In experiments on bulk O6SrTa2 (orthorhombic, Pnma), the band gap is 4.4 eV. HSEsol+SOC predicts that trigonal O6SrTa2(10-11) (P-31m) (10.4 Å thick film) has a computed VBM–CBM gap of 5.9 eV. r²SCAN+D3(BJ) predicts that orthorhombic ordered Sn0.25Ge0.75(010) (Imm2) (6.8 Å layer with hydrogen surface passivation) has a computed VBM–CBM gap of 0.3 eV. mBEEF gives monoclinic PtSeTe (P21/m) a computed VBM–CBM gap of 0.0 eV. GW (G₀W₀@r²SCAN) predicts that the (100) surface of SrAgTeF (P4/nmm) (4.3 Å film) has a computed VBM–CBM gap of 2.8 eV. Experimentally, bulk AgS2Sb (phase not stated) has a band gap of 1.73 eV. DFT-HSE06 gives monoclinic AgS2Sb(100) (P2/c) (9.8 Å thick film) a computed VBM–CBM gap of 1.8 eV. DFT-HSE06 predicts that trigonal AlLaSi2 (P-3m1) has a computed VBM–CBM gap of 0.0 eV. WC gives tetragonal GaPt2SbTi2(110) (I-42d) (10.7 Å thick film) a computed VBM–CBM gap of 0.0 eV. HSE12s gives tetragonal ordered W0.625Mo0.375(110) (P4/mmm) (8.9 Å thick film) a computed VBM–CBM gap of 0.0 eV. DFT-r2SCAN gives the (010) surface of YPdGe2 (P21/m) (8.5 Å film) a computed VBM–CBM gap of 0.0 eV. DFT-HSE06 predicts that rhombohedral AlCaPtSr(11-20) (R3m) (8.6 Å thick film) has a computed VBM–CBM gap of 0.0 eV. DFT-HSE06 gives a thin (010)-oriented layer of CaO3 (thickness ≈ 9 Å, Se substituted for the outermost O) a computed VBM–CBM gap of 3.0 eV. DFT-HSE06 gives hexagonal Al3RuSc2 (P63/mmc) a computed VBM–CBM gap of 0.0 eV. DFT (LDA) predicts that TaWS2Se2 (Cm) has a computed VBM–CBM gap of 0.0 eV. Experimentally, Si0.5Ge0.5 (alloy, amorphous) has an optical gap of 1.45 eV (film, hydrogenated a-Si,Ge:H, about 50 at.% Ge, glow discharge, Tauc plot). DFT-HSE06 predicts that monoclinic ordered Si0.5Ge0.5(010) (P21/m) (5.9 Å layer with hydrogen surface passivation) has a computed VBM–CBM gap of 2.1 eV. HSEsol predicts that La2CuAl6Si4 (R-3m) has a computed VBM–CBM gap of 0.0 eV. HISS predicts that the (001) surface of CuPtBiS3 (P212121) (18.7 Å film) has a computed VBM–CBM gap of 1.9 eV. HISS predicts that the (110) surface of Ca2ZnGa6 (C2/m) (15.1 Å film) has a computed VBM–CBM gap of 0.0 eV. HISS predicts that tetragonal ordered InP0.25As0.5Sb0.25(100) (I-42m) (15.4 Å thick film) has a computed VBM–CBM gap of 0.0 eV. Experimentally, bulk CMo2 (hexagonal, L'3 type, P63/mmc) has a band gap of 0 eV (a metal, no gap). DFT-HSE06 predicts that trigonal CMo2(10-10) (P-31m) (9.0 Å thick film) has a computed VBM–CBM gap of 0.0 eV. HSE12 gives the (11-20) surface of Mg2SeTe (R3m) (19.7 Å film) a computed VBM–CBM gap of 3.2 eV. HISS predicts that the (110) surface of PbClBr (Pnma) (7.8 Å film) has a computed VBM–CBM gap of 4.6 eV. DFT-r2SCAN gives the (10-10) surface of BaNiGa2 (R-3m) (6.0 Å film) a computed VBM–CBM gap of 0.0 eV. vdW-DF3-opt1 gives a thin (001)-oriented layer of Cu3Sn (around 10 Å in thickness) a computed VBM–CBM gap of 0.0 eV. PBEsol+DMFT predicts that monoclinic Fe3Ni2Pt4(100) (C2/m) (7.8 Å thick film) has a computed VBM–CBM gap of 0.0 eV.